Simulation summary

| formula | case | method | remark | electric quadrupole coupling constant C_Q of the O-17 nucleus [MHz] |
|---|---|---|---|---|
| low-density a-InGaZnO4 (ρ = 5.53 g/cm³) | O atom (bonded to 1 In and 3 Zn; 2.84 Å from the defect) at an O vacancy (charge 0; the missing O was bonded to 1 In, 1 Ga and 1 Zn; nearest metals Zn at 2.2 Å, In at 2.2 Å, Ga at 2.6 Å, Zn at 3.2 Å and Zn at 3.3 Å) | LAK on r2SCAN geometries | such values missed their lab check; a learned potential made the glass; it may ionize in a larger cell | 2.81 |